Calculated properties

crystal; system; method; remark; mean Cl-Ru ICOHP (added Cl bonded to 1 Al and 2 Ru) [eV]; mean Cl-Ru bond order ICOBI (added Cl bonded to 1 Al and 2 Ru); mean Cl-Al ICOHP (added Cl bonded to 1 Al and 2 Ru) [eV]; mean Cl-Al bond order ICOBI (added Cl bonded to 1 Al and 2 Ru)
Cl-adsorbed RuAl(110) (θ = 4.0 Cl/nm², initially adsorbate-free surface); 1.00 nm² cell; r2SCAN+rVV10; "from a provisional projection; r2SCAN+rVV10's magnetism here may be an artefact"; -1.58; 0.25; -4.16; 0.49